Simulation summary

[ωB97M-V//ωB97X-D3(BJ)] fragmentation of gaseous GeFCl2⁺ to GeCl2⁺ and a neutral F atom (remark: not checked against measurements): dissociation energy at 0 K = 4.35 eV
[ωB97M-V//ωB97X-D3(BJ)] gas-phase silylation SiH(N(CH3)2)3 + SiH4 → CH3N(CH3)SiH(SiH3)N(CH3)CH3 + HN(CH3)2: Eckart tunneling factor at the highest transition state (100 °C) = 1, Eckart tunneling factor at the highest transition state (200 °C) = 1, Eckart tunneling factor at the highest transition state (300 °C) = 1, Eckart tunneling factor at the highest transition state (400 °C) = 1
[HSE06 on r2SCAN geometries] amorphous InGaZnO4 cooled from the melt at 3 K/ps, Ga atom (bonded to 4 O; 3.51 Å from the defect) at an O vacancy (charge 0; the missing O was bonded to 2 In and 1 Zn; nearest metals In at 1.8 Å, In at 1.9 Å, Zn at 2.0 Å, Ga at 3.0 Å and Zn at 3.4 Å) (remark: such values missed their lab check; a learned potential made the glass): quadrupole coupling C_Q of ⁷¹Ga = -25.0 MHz
[RPBE] NbSi2 (P6222), aluminum replacing silicon (remark: not checked against measurements): formation energy relative to that of Al's most stable site (extreme Nb-rich limit, where a native defect costs no energy) = 0.00 eV, formation energy relative to that of Al's most stable site (extreme Si-rich limit, where a native defect costs no energy) = 1.51 eV, formation energy relative to that of Al's most stable site (chemical potentials midway between their two extremes) = 0.00 eV
[DFT (r2SCAN)] AlTi2C (P63/mmc), oxygen interstitial, at 1 bar O2, assuming no compound formation (remark: not checked against measurements; beyond the dilute limit, so only a formal value): log10 of the solubility in O atoms per host atom (100 °C) = 49.2, log10 of the solubility in O atoms per host atom (400 °C) = 25.0, log10 of the solubility in O atoms per host atom (800 °C) = 13.8
[RPBE + transition-state theory with r2SCAN vibrations] PdSi (Pnma), silicon self-interstitial (remark: the same calculation in r2SCAN missed its lab check on diffusion in compounds; its lowest form is Si on Pd's site plus Pd interstitial; a lower path may exist): log10 of the defect's own diffusion coefficient in cm²/s at 300 °C (along a) = -8.0
[r2SCAN+rVV10] free-standing Hf0.5Zr0.5O2 slab (parent phase: polar orthorhombic Pca21, orientation: (101), cation layers: 8), polar axis: c, ordering: alternate Hf and Zr planes, adsorbate loading per face: 1 H2O per 37 Å² (remark: this method missed its lab check; includes the effect of the field from its faces' net charge; it may have no barrier to the lower form; only metastable): energy change from the bare film (per H2O taken up, negative if favorable) = -2.442 eV
[DFT (PBEsol)] H-decorated Σ13(510)/[001] STGB in bcc-Mo, solute concentration per unit boundary area: 1.32 nm⁻² (remark: the same calculation in r2SCAN missed its lab check): segregation energy from its most stable site in bulk Mo (negative if bound) (most stable site) = -1.05 eV
[PBEsol + Boltzmann transport with a constant mean free path] Bi6AgS9 (C2/m), r²SCAN geometry, b < a < c setting (remark: not checked against measurements; without dispersion, so weakly bound layers or chains may lie too far apart): transverse orbital magnetoresistance Δρ/ρ (averaged over three axes, with field times mean free path at 100 T nm) = 4.2 %, transverse orbital magnetoresistance Δρ/ρ (averaged over three axes, with field times mean free path at 1000 T nm) = 110 %, longitudinal orbital magnetoresistance Δρ/ρ (averaged over three axes, with field times mean free path at 100 T nm) = 2.3 %, longitudinal orbital magnetoresistance Δρ/ρ (averaged over three axes, with field times mean free path at 1000 T nm) = 25 %
[PBE0-D3(BJ)//ωB97X-D3(BJ)] gas-phase dissociative electron attachment e⁻ + HfBr(NMe2)3 → HfBr(NMe2)2⁻ + NMe2 (remark: not checked against measurements): thermochemical threshold energy at 0 K = 3.69 eV
[DFT (r2SCAN)] amorphous GaZnO_x (Ga/Zn = 1/1), O atom (bonded to 4 Zn; 2.89 Å from the defect) at an O vacancy (charge +2; the missing O was bonded to 1 Ga and 3 Zn; nearest metals Ga at 2.5 Å, Zn at 2.6 Å, Zn at 2.7 Å, Zn at 2.8 Å and Ga at 3.6 Å) (remark: not checked against measurements; a learned potential made the glass; includes a lasting rearrangement of the glass; without the cell's charged background, about 0.2 eV higher per unit of positive charge; with the core hole its sign may differ): initial-state O 1s binding-energy shift (relative to its element's mean in the defect-free film) = 0.12 eV, initial-state O 1s binding-energy shift (relative to the same atom without the defect) = 0.64 eV
[RPBE + a Boltzmann size-effect model] Ta3B2 (P4/mbm), grain-boundary-free, perfectly rough surfaces (p = 0), orientationally averaged (remark: not checked against measurements; its bulk resistivity comes from a calculation that missed its lab check): square-wire resistivity at 295 K (5 nm wide) = 42.0 μΩ cm, square-wire resistivity at 295 K (10 nm wide) = 26.2 μΩ cm, square-wire resistivity at 295 K (20 nm wide) = 18.0 μΩ cm, square-wire resistivity at 295 K (50 nm wide) = 13.2 μΩ cm
[r2SCAN+rVV10] wurtzite AlN with Gd on 33.3% of the cation sites, (0001) film at +1% biaxial strain, one quasi-random Al32Gd16N48 cell: volume per cation site = 25.70 Å³, c/a ratio = 1.532, mean internal parameter u = 0.3940, mean in-plane stress (positive if tensile) = 2.5 GPa
[ωB97M-V//ωB97X-D3(BJ)] formation of the I⁺ fragment ion from gaseous ZrCl3I⁺ by neutral loss of ZrCl3 (remark: not checked against measurements; includes a large, rough spin-orbit shift): dissociation energy at 0 K = 3.79 eV
[LAK ΔSCF on r2SCAN geometries] amorphous In-Zn oxide (In:Zn = 1:3), In atom (with a share of the trapped electrons; neighbours O at 2.11, 2.12, 2.16, 2.36 and 2.44 Å; nearest metal In at 2.79 Å; 4.25 Å from the defect) at interstitial H (charge -1; as a hydroxyl; nearest metals Zn at 2.4 Å, Zn at 2.5 Å, Zn at 2.6 Å, Zn at 2.6 Å and Zn at 2.7 Å) (remark: not checked against measurements; a learned potential made the glass; it may ionize in a larger cell; metals trap two of the electrons, and in HSE06 such forms are almost never as stable as charge +1; without the cell's charged background, about 0.2 eV higher per unit of positive charge): core-level In 3d binding-energy shift (relative to its element's mean in the defect-free film) = -0.52 eV
[r2SCAN-D4//ωB97X-D3(BJ)] the gas-phase dissociative electron attachment e⁻ + SeBr4 → SeBr3⁻ + Br (remark: not checked against measurements): thermochemical threshold energy at 0 K = -2.44 eV